Computed values

We ran r2SCAN ΔSCF on Mg on Ti's site next to a vacancy of O in tetragonal SrTiO3 [I4/mcm] (charge 0, on the O site with 2 Ti at 1.96 Å and 4 Sr at 2.76 Å, atom: Ti with 5 O at 1.78 to 1.94 Å, 2.1 Å from the defect) (remark: such values missed their lab check, which had only other elements) and found that its Ti 2p core-level shift relative to the perfect crystal is -0.29 eV, its Ti 2p initial-state CLS vs. defect-free bulk is -0.42 eV and its screening contribution to the Ti 2p binding-energy shift with respect to the pristine crystal is 0.13 eV.
When Sc on Zr's site next to Ti on Zr's site in monoclinic ZrO2 [P21/c] (charge -1, atom: Ti with 7 O at 1.83 to 2.37 Å, part of the defect) is calculated with PBEsol ΔSCF on r2SCAN geometries (remark: such values missed their lab check, which had only other elements), the Ti 2p XPS chemical shift vs. Ti on the Zr site (q = 0) is -0.26 eV.